| Crystal | Space group | Functional | Remark | E_f [eV per atom] |
|---|---|---|---|---|
| O₈P₂W | P3̄m1, No. 164 | rVV10 | - | -2.14 |
| CNb₂P MAX phase | - | r²SCAN | - | -0.92 |
| Ag₃Br₅ | C2/m, No. 12 | TM | doubtful: it includes the strain energy of another functional's geometry | -0.39 |
| Ba2Au5As3 | P-4m2 | PBEsol | - | -0.47 |
| Nb₂PdSeTe₅ | Cm, No. 8 | rev-vdW-DF2 | doubtful: it includes the strain energy of another functional's geometry | -0.38 |
| Ge₃La₂Zn₆ | P6̄2m, No. 189 | r2SCAN+SOC | doubtful: it includes the strain energy of another functional's geometry | -0.51 |
| AuNbSe₂ | P6₃/mmc, No. 194 | r2SCAN+SOC | doubtful: it includes the strain energy of another functional's geometry | -0.68 |
| C₂TeY₄ | R3̄m, No. 166 | PBEsol | - | -0.64 |
| Cr₂FeRuV₁₂ | I4/mmm, No. 139 | r²SCAN | - | -0.08 |
| AsSc₃Te | P2₁/m, No. 11 | LDA | doubtful: it includes the strain energy of another functional's geometry | -1.11 |
| Ba₂F₁₄Sr₂Zn₃ | P3, No. 143 | SevenNet-0+D3(BJ) (machine-learned potential) | - | -3.24 |
| CrRh₂ | P6₃/mmc, No. 194 | r2SCAN+rVV10 | - | -0.02 |
| GaNO₂Zn₂ | Cmc2₁, No. 36 | SevenNet-0 (machine-learned potential) | - | -1.15 |
| ordered Mg₀.₈Zn₀.₂S₀.₂Te₀.₂Se₀.₆ | P1, No. 1 | r2SCAN+rVV10 | - | -1.26 |
| Ag₄Au₄Pd | I4/mmm, No. 139 | MACE-MPA-0 (machine-learned potential) | - | -0.08 |
| Al₂InRh₈Sc₄Tl | I4/mmm, No. 139 | PBEsol | - | -0.90 |